{"formula": "Bi₇Ir₃O₁₈", "sg": "Cm, no. 8", "xc": "DFT (r2SCAN)", "remark": "metallic, and in good metals electrons carry most of the heat", "bulk over shear modulus": 1.80, "longitudinal sound speed [km/s]": 4.04, "transverse sound speed [km/s]": 2.28, "mean sound speed [km/s]": 2.54, "Debye temperature [K]": 314, "minimum lattice thermal conductivity [W/(m K)]": 0.83}